Computed values

In4PAsSb2 (P-4m2)
functional: DFT (LDA)
remark: without LO-TO splitting
highest optical phonon frequency at Γ: 288 cm⁻¹